Computed values

compound  symmetry  system  theory  remark  result
gaseous VCl3(OSiMe3)  -  name: trichloro(trimethylsiloxo)vanadium  binary-encounter-Bethe (BEB) theory on G0W0 levels//ωB97X-D3(BJ)  not checked against measurements  total electron impact ionisation cross-section at 10 eV 0.0246 Å²; total electron impact ionisation cross-section at 12 eV 0.388 Å²; total electron impact ionisation cross-section at 15 eV 3.32 Å²; total electron impact ionisation cross-section at 20 eV 9.95 Å²; total electron impact ionisation cross-section at 30 eV 18.9 Å²; total electron impact ionisation cross-section at 50 eV 26.1 Å²
bare monoclinic ZrO2(-111)  -  F atom (in C2F3O2; bonded to C; one of 3 alike) of reacted CF3COOH (split into C2F3O2 (on Zr) and H (on O)), coverage 0.75 per nm²  r2SCAN on r2SCAN+rVV10 geometries  other products may be lower  ground-state QTAIM charge of F -0.66 e; final-state Bader charge of F, including the core-hole charge 0.08 e; screening electrons gained by the adsorbate with the core hole (Bader count, which overstates charge transfer) 0.12
loss of one H atom from adsorbed NH₃ to the Ru(0001) surface, leaving NH₂* and H*, at a C₂H₅ precoverage of 3.9 per nm²  -  1.02 nm² cell  RPBE//rev-vdW-DF2  -  E_a from the adsorbed reactant 1.25 eV; reverse E_a relative to isolated adsorbed products 1.56 eV; saddle-point energy with respect to the gaseous reactant 1.20 eV; ΔE_TS relative to the clean surface (gas-phase reference for both) 0.47 eV
NaCl-type GaN with 16.7% Ca and 16.7% Sn substitution on the cation sublattice  -  stress-free, one quasi-random Ga32Ca8Sn8N48 cell  PBEsol  not checked against measurements  unit-cell parameter a 4.506 Å
pristine Si₀.₅Ge₀.₅(100) with buckled dimers in a p(2×2) arrangement  -  N atom (in C9H17HfN2; bonded to 2 C and Hf; one of 2 alike) of reacted HfCp(NMe2)3 (split into C9H17HfN2 (on Ge) and C2H6N (on Si)), coverage 0.82 per nm²  PBEsol ΔSCF on r2SCAN+rVV10 geometries  not checked against measurements; one random arrangement of the alloy; other products may be lower  N 1s core-level shift (CLS) vs. N bonded to 2 C and Hf in gas-phase CpHf(NMe2)3, averaged over 3 such atoms 0.17 eV
clean InN(0001)-2×2 with In adatoms  -  neutral P atom on N's site, 1.30 nm² cell  r2SCAN+rVV10  its electronic state is in doubt  average bond length between P in the second atomic layer and its host neighbors 2.51 Å
HfZrO₄ (HZO)  Pc  hydrogen interstitial next to scandium replacing hafnium (Hᵢ–Sc_Hf), net spin 1 μB at charge -1 and 0 μB at charge -2  DD-r2SCAN  one charge is never the lowest (negative U); a lower electronic state was found; such values missed their lab check  E(q = -1, R_eq of q = -2) − E(q = -1, R_eq of q = -1) 2.24 eV; E(q = -2, R_eq of q = -1) − E(q = -2, R_eq of q = -2) 3.31 eV
amorphous AlOF  -  ligand transfer F* + SOCl2 → Cl* + SOFCl, which hands Cl to a top Al atom (originally bonded to 4 F and 2 O), 1.39 nm² cell  rev-vdW-DF2//r2SCAN+rVV10  not checked against measurements; includes a rearrangement after desorption; one site of one small amorphous model; the starting site has a lower form  ΔE_des of the gaseous product -0.22 eV